Simulation summary

* Ca2Sc2O5 (No. 63): r²SCAN density ρ 3.73 g/cm3, energy above the convex hull of competing phases 34 meV/atom, cohesive energy 6.49 eV/atom
* Cu2Co3O4 (P2): r2SCAN+U mean atomic volume 12.0 Å³/atom
* YPtAuCd (F-43m): r2SCAN+rVV10 mean atomic volume 19.7 Å³/atom
* K4PbO4 (P-1), (011) surface: r²SCAN surface energy per unit area 0.38 J m⁻²
* Mn2Co3Ge (No. 166), (02-21) face: r²SCAN electron work function 4.25 eV
* Mn2ZnGa (No. 123): r²SCAN density ρ 7.14 g/cm3, cohesive energy 2.84 eV/atom, N(E_F) 0.421 per eV per atom
* CoBTe3 (No. 148): r2SCAN+rVV10 density ρ 7.21 g/cm3, energy above the convex hull of competing phases 91 meV/atom, cohesive energy 3.79 eV/atom, N(E_F) 0.38 per eV per atom
* BeNiScO4 (No. 62): r2SCAN+U mean atomic volume 9.6 Å³/atom
* ZnHfO3 (No. 161): r²SCAN ΔH_f -2.87 eV/atom
* FrMoO3F (No. 100): r2SCAN+rVV10 mean atomic volume 17.0 Å³/atom
* TiNbSn2 (No. 10): r²SCAN mean atomic volume 20.0 Å³/atom
* Ni4Pd4Ag (No. 139): r²SCAN K_0 179 GPa
* SrY3Cu4O8 (No. 166): r²SCAN mean atomic volume 15.9 Å³/atom
* Co3MnO4 (No. 31): r2SCAN+U density ρ 5.01 g/cm3, energy above the convex hull of competing phases 8 meV/atom
* CoFeIn2AlO7 (P63mc): r2SCAN+U magnetic moment 0.00 μB per atom
* Ta2Bi2O (P21): r2SCAN+rVV10 density ρ 11.49 g/cm3, energy above the convex hull of competing phases 90 meV/atom, cohesive energy 5.73 eV/atom, N(E_F) 0.46 per eV per atom
* Sc7N (No. 164): r²SCAN calculated E_gap 0.00 eV
* Mn2RhPt (No. 47): r²SCAN (remark: the crystal is unstable) reaction energy ΔE_rxn for loss of manganese as a solid 0.81 eV per Mn atom
* MgCu23Al8 (Fm-3m): r²SCAN density ρ 7.19 g/cm3, cohesive energy 3.93 eV/atom, N(E_F) 0.24 per eV per atom
* LaMnGa (No. 129): r²SCAN max. atomic moment 3.99 μ_B, spontaneous magnetization 0.00 T, absolute value of the spin polarization at E_F 0.00 %, ferromagnetic stabilization energy relative to the lowest competing magnetic order -80 meV per magnetic atom
* Cu2MnSnO4 (No. 12): r2SCAN+U K_0 127 GPa
* Y5B (No. 194): r²SCAN mean atomic volume 29.3 Å³/atom
* CaGaSb2 (C2/m): r²SCAN density ρ 4.95 g/cm3, energy above the convex hull of competing phases 46 meV/atom, cohesive energy 3.13 eV/atom, N(E_F) 0.03 per eV per atom
* fluorite-type MgF2: HSE06 calculated smallest valence-to-conduction band separation at the same k-point 9.41 eV [experiment: MgF2 (P42/mnm): optical gap = 11.8 eV (single crystal, approximate one-photon absorption edge)]
* LaNdMn2As2Te2 (No. 25): r2SCAN+rVV10 (remark: 4f moments left out) magnetic moment 0.00 μB per atom
* ZnBe3MoN4 (R3m): r²SCAN mean atomic volume 8.4 Å³/atom
* fcc YH2: r²SCAN ΔH_f -0.80 eV/atom [experiment: formation enthalpy = -54 kcal/mol, or -0.781 eV/atom (298.15 K)]
* Si4C4HCl (P3m1): r²SCAN K_0 85 GPa
* GdCu2O4 (C2/c): r2SCAN+U K_0 170 GPa
* Rb4NaGeO3(NH)(NH2) (No. 2): r²SCAN rigidity modulus 13 GPa, elastic modulus (E) 33 GPa
* Lu2AlWN5 (No. 12), nonmagnetic calculation: r²SCAN ΔH_f -1.30 eV/atom
* NiAu4S3 (No. 12): r²SCAN mean atomic volume 25.2 Å³/atom